DFT results

## La$_{3}$AsO (No. 221)
r2SCAN+rVV10 results
volumetric mass density: 7.11 g/cm^3
energy relative to the most stable decomposition products: 251 meV atom⁻¹
E$_{coh}$: 5.45 eV/atom
DOS(E$_{F}$): 0.95 per eV per atom

## manganese iron boride (MnFeB) (No. 12), (110) slab
r²SCAN results
work function: 4.8 eV